Simulation summary

Calculations on an O atom (bonded to 1 Ga and 3 Zn; 3.05 Å from the defect) at an O vacancy holding one H (charge +1; as H on metal; the missing O was bonded to 2 In and 1 Zn; nearest metals Zn at 1.8 Å, In at 2.1 Å, In at 2.1 Å, Ga at 3.3 Å and Zn at 3.5 Å) in amorphous InGaZnO<sub>4</sub> generated with a cooling rate of 3 K/ps with HSE06 on r2SCAN geometries (remark: such values missed their lab check; a learned potential made the glass) yield a ¹⁷O NMR quadrupolar coupling parameter C_Q of -2.63 MHz.